Computed values

## Bi4Te3Se3 (space group Cm)
HSE06 with spin–orbit coupling results
electron mass in the lightest direction: 0.14 m_e
electron mass in the heaviest direction: 1.4 m_e
electron density of states mass: 0.33 m_e
effective density of conduction states at 300 K: 4.7e+18 per cm³
hole mass: 0.32 m_e
hole mass in the lightest direction: 0.23 m_e

## monoclinic Cs2KRh(CN)6 (space group P21/c)
HSE06 with spin–orbit coupling results
electron mass in the lightest direction: 11 m_e
electron mass in the heaviest direction: 41 m_e
electron density of states mass: 14 m_e
effective density of conduction states at 300 K: 1.3e+21 per cm³
hole mass in the lightest direction: 44 m_e
hole density of states mass: 19 m_e